Computed values

| crystal | case | functional | remark | thermochemical threshold energy at 0 K [eV] |
|---|---|---|---|---|
| gas-phase dissociative ionization e⁻ + AlH2(nBu) → AlH2⁺ + nBu + 2 e⁻ | - | CCSD(T)//ωB97X-D3(BJ) | not checked against measurements | 10.43 |
| the gas-phase dissociative ionization e⁻ + YOBr → YO + Br⁺ + 2 e⁻ | - | PBE0-D3(BJ)//ωB97X-D3(BJ) | not checked against measurements | 15.83 |
| gas-phase DEA reaction ZnFCl + e⁻ → ZnCl + F⁻ | - | r²SCAN-D4//ωB97X-D3(BJ) | not checked against measurements | 1.83 |
| gas-phase dissociative electron attachment e⁻ + SiMe3(NiPr2) → SiMe2(NiPr2) + CH3⁻ | - | ωB97M-V//ωB97X-D3(BJ) | not checked against measurements | 3.89 |
| gas-phase dissociative ionization e⁻ + Ta(NtBu)Cl3 → TaCl3⁺ + NtBu + 2 e⁻ | - | ωB97M-V//ωB97X-D3(BJ) | not checked against measurements | 13.74 |
| dissociative ionization of gas-phase TiCl<sub>3</sub>(O<sub>2</sub>CH) by electron impact to give TiCl<sub>2</sub>(O<sub>2</sub>CH)⁺ + Cl + 2e⁻ | - | r²SCAN-D4//ωB97X-D3(BJ) | not checked against measurements | 11.57 |
| gas-phase ion-pair formation e⁻ + Zr(MeCp)Me → Zr(MeCp)⁺ + CH3⁻ + e⁻ | - | ωB97M-V//ωB97X-D3(BJ) | not checked against measurements | 8.33 |
| the gas-phase dissociative electron attachment e⁻ + SbH2(OMe) → SbH2⁻ + OCH3 | - | PBE0-D3(BJ)//ωB97X-D3(BJ) | not checked against measurements | 1.24 |
| gas-phase DEA channel GeCl<sub>3</sub>(NH<sub>2</sub>) + e⁻ → GeCl<sub>3</sub>⁻ + NH<sub>2</sub> | - | B2GP-PLYP-D3(BJ)//ωB97X-D3(BJ) | not checked against measurements | -0.26 |
| gas-phase dissociative ionization e⁻ + BeMe → Be + CH3⁺ + 2 e⁻ | - | B2GP-PLYP-D3(BJ)//ωB97X-D3(BJ) | not checked against measurements | 12.01 |
| dissociative ionization of gaseous ScBr by electron impact to form Sc⁺ + Br + 2 e⁻ | - | ωB97M-V//ωB97X-D3(BJ) | not checked against measurements; includes a large, rough spin-orbit shift; a ground state's spin is unsure | 10.16 |
| the gas-phase dissociative ionization e⁻ + InH(NMe3) → In(NMe3) + H⁺ + 2 e⁻ | - | PBE0-D3(BJ)//ωB97X-D3(BJ) | not checked against measurements | 16.12 |
| gas-phase ion-pair formation e⁻ + Si(NMe2)3(OMe) → Si(NMe2)2(OMe)⁺ + NMe2⁻ + e⁻ | - | r²SCAN-D4//ωB97X-D3(BJ) | not checked against measurements | 8.91 |
| the gas-phase ion-pair formation e⁻ + n-C6H14 → CH3CH2CHCH2CH2CH3⁺ + H⁻ + e⁻ | parent molecule: hexane | ωB97M-V//ωB97X-D3(BJ) | not checked against measurements | 10.26 |
| gas-phase dissociative ionization e⁻ + IrCp(thf) → Ir(thf)⁺ (rearranged) + Cp + 2 e⁻ | thf: tetrahydrofuran | PBE0-D3(BJ)//ωB97X-D3(BJ) | not checked against measurements; a ground state's spin is unsure | 8.64 |
| the gas-phase ion-pair formation e⁻ + Co(CO)3 → Co(CO)2⁻ + CO⁺ + e⁻ | - | r²SCAN-D4//ωB97X-D3(BJ) | not checked against measurements; a ground state's spin is unsure | 14.54 |
| the gas-phase dissociative electron attachment e⁻ + SnCl3(OCH2CF3) → SnCl3⁻ + OCH2CF3 | - | PBE0-D3(BJ)//ωB97X-D3(BJ) | not checked against measurements | -1.07 |
| gas-phase dissociative ionization e⁻ + ZrEtCl3 → ZrCl3 + C2H5⁺ + 2 e⁻ | - | CCSD(T)//ωB97X-D3(BJ) | not checked against measurements | 10.94 |
| gas-phase dissociative ionization e⁻ + SiMe2(SiH3) → SiMe2 + SiH3⁺ + 2 e⁻ | - | ωB97M-V//ωB97X-D3(BJ) | not checked against measurements | 10.13 |
| the gas-phase dissociative ionization e⁻ + Si(OMe)3(OEt) → Si(OMe)2(OEt)⁺ + OCH3 + 2 e⁻ | - | B2GP-PLYP-D3(BJ)//ωB97X-D3(BJ) | not checked against measurements | 11.20 |
| the gas-phase dissociative ionization e⁻ + TiCp(OH)2 → Ti(OH)2 + Cp⁺ + 2 e⁻ | - | ωB97M-V//ωB97X-D3(BJ) | not checked against measurements | 12.32 |
| gas-phase dissociative electron attachment e⁻ + CuF(dmap) → Cu(dmap)⁻ + F | dmap: 1-dimethylamino-2-propoxo | B2GP-PLYP-D3(BJ)//ωB97X-D3(BJ) | not checked against measurements | 3.58 |
| gas-phase DEA reaction GeH<sub>2</sub>(OH)<sub>2</sub> + e⁻ → GeH(OH)<sub>2</sub> + H⁻ | - | PBE0-D3(BJ)//ωB97X-D3(BJ) | not checked against measurements | 2.77 |
| gas-phase dissociative ionization e⁻ + SiMe(OH)3 → SiMe(OH)2⁺ + OH + 2 e⁻ | - | r²SCAN-D4//ωB97X-D3(BJ) | not checked against measurements | 12.00 |
| gas-phase dissociative ionization e⁻ + Hf(NH2)(NMe2)3 → Hf(NH2)(NMe2)2 + NMe2⁺ + 2 e⁻ | - | ωB97M-V//ωB97X-D3(BJ) | not checked against measurements; a ground state's spin is unsure; the ion is taken intact, though it has a lower isomer | 12.93 |
| gas-phase dissociative ionization e⁻ + Zn(CH2tBu)Cl → ZnCl + CH2tBu⁺ (rearranged) + 2 e⁻ | - | PBE0-D3(BJ)//ωB97X-D3(BJ) | not checked against measurements | 9.39 |
| gas-phase ion-pair formation e⁻ + Me2S2 → CH3SS⁻ + CH3⁺ + e⁻ | parent molecule: dimethyl disulfide | r²SCAN-D4//ωB97X-D3(BJ) | not checked against measurements | 10.79 |
| gas-phase dissociative ionization e⁻ + SiCl2(NMe3) → SiCl(NMe3)⁺ + Cl + 2 e⁻ | - | ωB97M-V//ωB97X-D3(BJ) | not checked against measurements | 10.23 |
| the gas-phase dissociative ionization e⁻ + RhBr(CO) → RhBr + CO⁺ + 2 e⁻ | - | ωB97M-V//ωB97X-D3(BJ) | not checked against measurements | 15.85 |
| gas-phase ion-pair formation e⁻ + InMe(iPr) → InMe⁻ + iPr⁺ + e⁻ | - | PBE0-D3(BJ)//ωB97X-D3(BJ) | not checked against measurements | 7.85 |
| formation of the Al(OH<sub>2</sub>)⁺/H⁻ ion pair in electron collisions with free AlH(OH<sub>2</sub>) molecules | - | B2GP-PLYP-D3(BJ)//ωB97X-D3(BJ) | not checked against measurements; a structure keeps a stray imaginary mode | 7.51 |
| formation of the WF<sub>2</sub>(OH)⁺/F⁻ ion pair in electron collisions with free WF<sub>3</sub>(OH) molecules | - | B2GP-PLYP-D3(BJ)//ωB97X-D3(BJ) | not checked against measurements; a ground state's spin is unsure | 9.82 |